T-phase (P42/nmc) HfO₂ (101) film with 6 layers of metal ions and vacuum on both sides, indexed on a 3.6 × 3.6 × 5.2 Å cell, bare, doped with 1 Be for Hf and 1 O vacancy per 45 Å² cell, dopants in the middle layers by r²SCAN+rVV10 (remark: not checked against measurements; the doped film is only metastable) → average ECN of Be 3.9, average bond length around beryllium 1.702 Å, average Bader charge on the beryllium atoms 1.75 e, shortest Be–vacancy distance d(Be–V_O) 2.47 Å, avg. bond-vector change (far from dopants) 0.13 Å